With r²SCAN+rVV10, we obtain for Eu3Al2P4 in C2/c a net moment of 2.3 μB/atom. Calculations on orthorhombic Au4BrCl3 in Pmm2 (compare: mixture) with RPBE against the same mixture yield an energy in RPBE above the mixture of its competing phases of -5 meV per atom. Calculations on tetragonal FeCoPt in I4mm with PBE yield a largest atomic moment of 2.85 μB, a magnetisation of 1.46 T, a size of the spin polarisation at Fermi level of 57 % and a lead of parallel spins over the best other order of 17 meV per magnetic atom. Calculations on rhombohedral Na3Mg2PBr4 in R-3m with derived from G0W0 with the Bethe-Salpeter equation (from r²SCAN) yield a computed mismatch between the optical gap and 4.4 eV of 0.68 eV.